{"formula": "Cd5OTe4", "sg": "I-4m2", "case": "at 1 GPa", "xc": "PBEsol", "hole effective mass (harmonic mean over directions) [m_0]": 0.681}
{"formula": "KCdCO3F", "sg": "P-6m2", "xc": "r2SCAN", "remark": "doubtful", "hole effective mass (harmonic mean over directions) [m_0]": 5.736}
{"formula": "HgN3 (mercurous azide)", "sg": "P21/c", "case": "at 1.5 GPa", "xc": "rev-vdW-DF2", "hole effective mass (harmonic mean over directions) [m_0]": 0.652}
{"formula": "Tl2SCl4Br2", "sg": "I4/mmm", "case": "on the lattice of Cs2SCl4Br2", "xc": "PBEsol", "hole effective mass (harmonic mean over directions) [m_0]": 1.925}
{"formula": "Cs2HgSe2", "sg": "C2/m", "xc": "PBEsol", "hole effective mass (harmonic mean over directions) [m_0]": 0.773}
{"formula": "wolframite-type magnesium tungstate", "sg": "P2/c", "case": "+1% biaxial strain in the (001) plane, other dimensions held", "xc": "BLYP", "remark": "doubtful", "hole effective mass (harmonic mean over directions) [m_0]": 3.836}
{"formula": "B2Al2P3Sb", "sg": "Cm", "xc": "PBEsol", "hole effective mass (harmonic mean over directions) [m_0]": 0.261, "G_Hill [GPa]": 65.51, "Young's modulus E in the Hill approximation [GPa]": 161.9, "ν_H": 0.236, "empirically estimated Vickers hardness [GPa]": 9.893}
{"formula": "Na2AuGaF6", "sg": "C2/m", "case": "on the lattice of Ag2AuGaF6", "xc": "LDA", "remark": "doubtful", "hole effective mass (harmonic mean over directions) [m_0]": 4.000}
{"formula": "NaHSe (sodium hydrogen selenide)", "sg": "P21/m", "case": "+2.25% shear strain between [001] and [010]", "xc": "PBEsol", "remark": "doubtful", "hole effective mass (harmonic mean over directions) [m_0]": 0.561}
{"formula": "AuGaS2", "sg": "P42/m", "xc": "mBJ", "hole effective mass (harmonic mean over directions) [m_0]": 1.432}
{"formula": "GaAl7P2As6", "sg": "Pm", "case": "+2% biaxial strain in the (100) plane", "xc": "LDA", "hole effective mass (harmonic mean over directions) [m_0]": 0.231}
{"formula": "ordered Ge1.5Si1.5C4", "sg": "R3m", "xc": "PBEsol", "hole effective mass (harmonic mean over directions) [m_0]": 0.529}